First-principles data

| Crystal | Space group | System | Functional | Remark | Local spin population from Voronoi analysis [electrons] | Local s-channel spin population (PAW-sphere projection) [electrons] | Spin-up minus spin-down p occupation in the atom's PAW sphere [electrons] | Atomic d spin population ρd (PAW sphere) [electrons] |
|---|---|---|---|---|---|---|---|---|
| zinc-blende GaAs | F-43m | O on As's site next to Te on As's site, charge +1, spin 1/2, about C1 symmetry, nucleus: Ga with 4 As at 2.45 Å, 4.05 Å from the atom with the most spin, the lower in isotropic coupling's size of 2 such | DFT-HSE06 | this charge is never the stable one | 0.024 | 0.008 | 0.011 | 0.003 |
| wurtzite AlN | - | hydrogen at an interstitial site neighboring a titanium-on-aluminum substitution, charge +1, spin 1/2, about Cs symmetry, nucleus: Ti with 4 N at 1.94 to 2.14 Å, part of the defect and with the most spin | DFT-HSE06 | this charge is never the stable one | 0.884 | 0.006 | 0.006 | 0.833 |